Calculated properties

According to DFT (r2SCAN), monoclinic LuAM has a shear modulus of 76 GPa and a Young's modulus of 195 GPa.

At the DFT (r2SCAN) level, the zirconium monosulfide(001) surface (P4/nmm) shows a surface energy of 0.35 J/m2.

According to G₀W₀@r2SCAN, with spin-orbit coupling where it matters, at 300 K, wurtz-stannite GaCd2AgS4 has a density-of-states mass of the holes by G0W0 of 1.33 mₑ.

According to DFT (r2SCAN), the (110) surface of Mg2HgF6 (P42/mnm) has a surface energy of 0.59 J/m2.

According to DFT (r2SCAN), Nb4KO5F (P4/mmm) has a density of 5.83 g/cm³, an energy above competing phases of -22 meV/atom, a cohesive energy of 6.33 eV/atom and a states at Fermi level of 0.18 per eV per atom.

According to r2SCAN, with independent particles, Ga2Ag4La (Cmmm) has a film's extinction coefficient k at 193 nm of 1.83 and a film's refractive index n at 193 nm of 0.95.

At the hybrid DFT (HSE06) level, nickel(II) tungstate (P2/c) shows a net moment of 0.00 μB/atom.

According to DFT (r2SCAN), the (201) surface of Cu4FeGe2S7 (C2) (remark: may be polar) has a surface energy of 0.56 J/m2.

According to perturbation theory (r2SCAN), BiSb3Te6 (R3m) (temperature: 600, bands: hse06, carriers: electrons, doping: 19) has an electronic permittivity, as AMSET was given it of 33.3.

At the Boltzmann equation in PET-MAD, on a structure that the potential relaxed and DFT didn't level, Ga11ZnCo4 (P2/m) (temperature: 300) (remark: without scattering by electrons; metallic, and in good metals electrons carry most of the heat; the lattice part leaves out scattering by electrons, so may be too high) shows a mean lattice thermal conductivity at 300 K by the Boltzmann equation in a learned potential of 3.38 W/(m K), a lattice thermal conductivity in its best direction at 300 K by the Boltzmann equation in a learned potential of 3.78 W/(m K), a lattice thermal conductivity in its worst direction at 300 K by the Boltzmann equation in a learned potential of 2.78 W/(m K), a ratio of the best direction's lattice thermal conductivity to the worst's at 300 K by the Boltzmann equation in a learned potential of 1.36, a mean lattice thermal conductivity with one isotope of each element at 300 K by the Boltzmann equation in a learned potential of 3.40 W/(m K) and a lattice thermal conductivity along a at 300 K by the Boltzmann equation in a learned potential of 3.76 W/(m K).

At the G0W0 with the Bethe-Salpeter equation (from r2SCAN) level, Al4C2SeS (P3m1) shows an energy of the lowest direct exciton by G0W0 and the Bethe-Salpeter equation of 4.20 eV and a calculated binding energy of the exciton that the optical gap counts of 0.26 eV.

At the DFT (r2SCAN) level, Ge3Te4 (Cmmm) shows a calculated band gap of 0.00 eV.

According to AMSET, without screening, in r2SCAN with spin-orbit coupling, SnGa4Sb2Te (I-42m) (temperature: 900, carriers: electrons, doping: 19) has a Seebeck coefficient with 10¹⁹ electrons per cm³ at 900 K by AMSET of -267 μV/K.

At the DFT (r2SCAN) level, MgZrB2O6 (R-3) shows an energy of formation of -3.04 eV/atom.

At the DFT (r2SCAN) level, Sc3BO6 (Cmc2_1) shows a net moment of 0.00 μB/atom.

At the DFT (r2SCAN) level, TcTlO3 (Pm-3m) shows a chroma C* of 25, a lightness L* of 62, a redness a* of 19, a yellowness b* of 16, a least plasma energy over polarisations of 2.45 eV and a ratio of the second-greatest to the greatest of the three principal plasma energies of 0.57.